{"compound": "HfZrO4", "space_group": "Pc", "system": "Hf-site Ga next to O-site C (GaHf–CO), polar orthorhombic phase, Hf and Zr in alternate (001) planes, charge +3, at a 3-fold site of O, C1 symmetry, local vibrational mode: the highest of 4", "method": "RPBE at r2SCAN's lattice", "remark": "its lab check passed, but had no case like this; the structure may be metastable in r2SCAN", "harmonic frequency [cm⁻¹]": 1108}
{"compound": "Q³ α-cristobalite SiO2(101) surface (4.9 SiOH nm⁻²)", "system": "band of the Si-Cl stretch of Cl bonded to Si (one mode per cell) at the reacting site after the step O-H* + SiMe3Cl → O-SiMe2Cl* + CH4, 1.6 nm² cell", "method": "rev-vdW-DF2", "remark": "such values missed their lab check in r2SCAN+rVV10; the product may have lower forms; less sure, as it couples to atoms that were held", "harmonic vibrational frequency [cm⁻¹]": 439}